Compound; Symmetry; System; Functional; γ_surf [J/m^2]
wurtzite InSb; P6_3mc; (10-10) slab, film thickness 4.0 Å; r²SCAN; 0.35